According to DFT (LDA), InSiO$_3$ (P$\bar{3}$1m, no. 162) (-2% strain applied along the [1$\bar{1}$00] axis) has an electron effective mass m* of 0.32 mₑ. According to SOGGA, ordered MgTe$_{0.375}$Se$_{0.625}$ (Cm, no. 8) has an electron effective mass m* of 0.19 mₑ. At the BLYP+D3(BJ) level, SnMg$_2$SiAs$_4$ (I$\bar{4}$, no. 82) ((100) biaxial strain, ε = -1%) shows an electron effective mass m* of 0.11 mₑ. According to DFT-HSE06, magnesium sulfide (MgS) (P3m1, no. 156) has an electron effective mass m* of 0.27 mₑ. According to DFT-HSE06, magnesium gallium hafnium nitride (MgGa$_2$HfN$_4$) (P2/m, no. 10) has an electron effective mass m* of 0.43 mₑ. At the GLLB-SC level, C$_4$H$_8$N$_2$O$_4$ (C2/m, no. 12) (remark: doubtful) shows an electron effective mass m* of 2.26 mₑ. At the DFT-HSE06 level, Si2CN4 (Aea2) (-0.5% uniaxial strain along [010]) shows an electron effective mass m* of 0.94 mₑ. According to r2SCAN+rVV10, cubic PbHfO3 (Pm-3m) has an electron effective mass m* of 0.28 mₑ. According to DFT (LDA), gold chloride (AuCl$_3$) (P2$_1$/c, no. 14) (at a pressure of 2 GPa) has an electron effective mass m* of 1.67 mₑ. According to DFT-PBEsol, LiSbSe$_2$ (R$\bar{3}$m, no. 166) has an electron effective mass m* of 0.17 mₑ. According to DFT-r2SCAN, strontium magnesium oxide (SrMg$_4$O$_5$) (C2/m, no. 12) ((001) biaxial strain, ε = +1.5%) has an electron effective mass m* of 0.37 mₑ. At the HSE06+D3(BJ) level, C$_2$H$_6$S$_6$ (P2$_1$/c, no. 14) shows an electron effective mass m* of 2.47 mₑ. At the r2SCAN+rVV10 level, tetragonal FeBiO$_3$ (+3% strain applied along the [100] axis) shows an electron effective mass m* of 0.34 mₑ. According to DFT-r2SCAN, ZnBe$_2$S$_2$Se (Cmc2$_1$, no. 36) has an electron effective mass m* of 0.42 mₑ. At the r2SCAN+D3(BJ) level, C$_4$H$_4$GaI$_3$N$_2$ (P$\bar{1}$, no. 2) ((010) biaxial strain, ε = -2.4%) shows an electron effective mass m* of 4.35 mₑ. At the HSEsol level, C$_2$Cl$_2$FNS (P2$_1$2$_1$2$_1$, no. 19) (+3.6% (001) biaxial strain, out-of-plane dimension fixed) shows an electron effective mass m* of 2.98 mₑ. At the DFT-r2SCAN level, ordered Ga$_{0.25}$Sc$_{0.75}$N (Imm2, no. 44) shows an electron effective mass m* of 0.56 mₑ. According to rev-vdW-DF2, S (C2/c, no. 15) has an electron effective mass m* of 0.67 mₑ. According to r2SCAN+D3(BJ), CO$_2$ (Pnma, no. 62) has an electron effective mass m* of 0.75 mₑ. According to WC, hafnium zirconium lead oxide (Hf$_2$ZrPbO$_8$) (P$\bar{4}$2m, no. 111) has an electron effective mass m* of 0.88 mₑ. According to DFT-PBEsol, W$_2$ZnLa$_2$Sr$_2$O$_{12}$ (R$\bar{3}$, no. 148) (remark: doubtful) has an electron effective mass m* of 2.05 mₑ. According to GLLB-SC, KRb3Li4Te4 (I4mm) (-0.5% biaxial strain in the (001) plane) has an electron effective mass m* of 0.29 mₑ. According to DFT-r2SCAN, lutetium yttrium aluminum oxide (Lu$_2$YAlO$_6$) (R$\bar{3}$, no. 148) (in the La$_2$YAlO$_6$ lattice) has an electron effective mass m* of 0.48 mₑ. According to DFT (LDA), Ti2Au2AlIn (P-4m2) (remark: doubtful) has an electron effective mass m* of 0.57 mₑ. At the DFT (LDA) level, lead mercury zinc sulfide (Pb$_3$HgZnS$_5$) (R3m, no. 160) shows an electron effective mass m* of 0.64 mₑ. According to HSE06+D3, C$_2$F$_3$N (Cmc2$_1$, no. 36) (at a pressure of 3 GPa) has an electron effective mass m* of 1.87 mₑ. According to r2SCAN+rVV10, CSe$_2$ (Pa$\bar{3}$, no. 205) (at a pressure of 1 GPa) has an electron effective mass m* of 1.54 mₑ. At the DFT (LDA) level, calcium aluminum sulfide (CaAl$_2$S$_4$) (I422, no. 97) (+1.6% strain applied along the [100] axis) shows an electron effective mass m* of 0.49 mₑ. According to rVV10, C$_{16}$H$_{30}$Si$_2$ (P$\bar{1}$, no. 2) (at a pressure of 2 GPa) (remark: doubtful) has an electron effective mass m* of 3.37 mₑ. According to DFT-r2SCAN, lithium magnesium fluoride (Li$_2$MgF$_4$) (Cmmm, no. 65) has an electron effective mass m* of 0.67 mₑ. At the DFT-PBEsol level, CsAgPtF6 (P312) (on the lattice of RbAgPtF6) shows an electron effective mass m* of 2.90 mₑ. According to DFT-PBEsol, cadmium mercury zinc selenide (Cd$_3$HgZn$_4$Se$_8$) (R3m, no. 160) (at a pressure of 4.5 GPa) (remark: doubtful: the gap is so narrow that the bands may be inverted) has an electron effective mass m* of 0.05 mₑ.